First-principles data

[HISS] O_i close to the Si(110)–SiO2 boundary, 9.3 Å into the Si from interface 1, bonded to 2 Si at charge 0 (remark: one site in one model; shallow levels aren't counted): stable charge across the gap of Si = 0.00 e